DFT results

Formula & Symmetry & System & Theory & Result \\
\hline
zircon-type HfSiO4 & - & +2% biaxial strain in the (110) plane & DFT (r2SCAN) & energy relative to the unstrained cell 9.202 meV/atom; mean in-plane stress, positive in tension 6.744 GPa \\
chalcopyrite ZnSnN2 & - & -1% biaxial strain in the (001) plane & DFT-PBEsol & energy relative to the unstrained cell 1.409 meV/atom; mean in-plane stress, positive in tension -1.704 GPa \\
monoclinic TiZrSnS6 & Cm & +0.8% biaxial strain in the (001) plane & MACE-MPA-0+D3(BJ) (machine-learned potential) & energy relative to the unstrained cell 0.880 meV/atom; mean in-plane stress, positive in tension 0.817 GPa \\
greenockite (CdS) & - & -1% uniaxial strain along [11-20] & Stillinger-Weber (force field) & energy relative to the unstrained cell 0.824 meV/atom; uniaxial stress, positive in tension -1.068 GPa \\
trigonal Sc2InN3 & P-3m1 & +1% uniaxial strain along [0001] & PET-OMat-S (machine-learned potential) & energy relative to the unstrained cell 1.150 meV/atom; uniaxial stress, positive in tension 3.122 GPa \\
triclinic ordered GaSe0.75S1.25 & P1 & +2.4% biaxial strain in the (001) plane, other dimensions held & PET-OMat-S (machine-learned potential) & energy relative to the unstrained cell 5.181 meV/atom; mean in-plane stress, positive in tension 1.016 GPa \\
Li2O & Fm-3m & +1.5% uniaxial strain along [001] & PET-OMAD-S (machine-learned potential) & energy relative to the unstrained cell 1.126 meV/atom; uniaxial stress, positive in tension 2.987 GPa \\
cubic Na3TeF & Pm-3m & +3.6% uniaxial strain along [111], other dimensions held & DFT-PBEsol & energy relative to the unstrained cell 4.565 meV/atom; uniaxial stress, positive in tension 1.928 GPa \\
Al5C3N & P63mc & +0.5% uniaxial strain along [11-20] & DFT-PBEsol & energy relative to the unstrained cell 0.250 meV/atom; uniaxial stress, positive in tension 1.409 GPa \\
BaB2GeO6 & R-3 & -1.5% uniaxial strain along [0001] & DFT (r2SCAN) & energy relative to the unstrained cell 0.627 meV/atom; uniaxial stress, positive in tension -1.131 GPa \\
CuNbO3 & C2/m & -1% biaxial strain in the (001) plane & r2SCAN+rVV10+SOC & energy relative to the unstrained cell 0.999 meV/atom; mean in-plane stress, positive in tension -1.247 GPa \\
cubic Li2PtH6 & Fm-3m & +3.6% biaxial strain in the (001) plane & DFT-PBEsol & energy relative to the unstrained cell 3.966 meV/atom; mean in-plane stress, positive in tension 2.264 GPa \\